Calculations on a 2D sheet of ordered W0.5Mo0.5Te1.5Se0.5 with GGA-PBEsol yield a density of states within about 0.4 eV of the Fermi level of 0.247 states/eV per atom and an energy of mixing from WMoTe4 and WMoSe4 as such sheets of -12.84 meV/atom. With GGA-PBE, we obtain for CoNiSi2 [Pmm2] a magnetic moment of 0.09 μB per atom. Calculations on a neutral Nb monovacancy in Cu3NbSe2S2 [Cmm2] (vs. pure elements, 32 atoms/cell) with GGA-PBEsol yield a formation energy of 5.45 eV. With rev-vdW-DF2, we obtain for Zr substituting for Ta (next to 7 Ge and 3 Si) in Ta3Ge5Si [C2] (1 in 9) (remark: doubtful: it includes the strain energy of another functional's geometry) a substitution energy of -1.07 eV. Calculations on a neutral Si vacancy (site 3 of 5) in CSi7 [Amm2] (32-atom cell) with GFN1-xTB (tight binding) yield a density of states within about 0.4 eV of the Fermi level of 0.368 states/eV per atom. With SevenNet-0 (machine-learned potential), we obtain for a neutral O monovacancy (site 3 of 6) in ordered In0.5Ga0.5AlO3 [Cm] (vs. pure elements, 30 atoms/cell) (remark: doubtful: it relaxed to a cell whose proportions differ from the given one's by over 8%) a formation energy of 4.54 eV. With HSE06@PBE, we obtain for the sodium bismuth sulfide(010) surface [Fdd2] (8.8 Å slab) an ionization energy of 5.37 eV. Calculations on the Ca2Ti2MnO8(110) surface [C2/m] (5.2 Å slab) with GGA-PBEsol yield a magnetic moment of 0.23 μB per atom. With GGA-PBEsol, we obtain for Mn at the Ir position in IrCo3 [P-6m2] (25% Mn doping) (remark: doubtful) a largest spin moment on one atom of 2.295 μB. Calculations on CsYHgS3 [Cmcm] with GGA-PBEsol yield a volume of 27.7 Å³ per atom. Calculations on the ordered Hf0.5Zr0.5O2(010) surface [Pc] (15.7 Å slab) with rev-vdW-DF2 (remark: doubtful: it includes the strain energy of another functional's geometry) yield a surface energy of 1.61 J/m². Calculations on In8Al3GaP12 [P1] with PBE+D4 yield a hole mass (harmonic mean over directions) of 0.201 m_e.